## MnPdPt2O6 (space group #65)
r2SCAN results
remark: not the ground state
average distance between Pd and its 4 nearest neighbours: 1.980 Å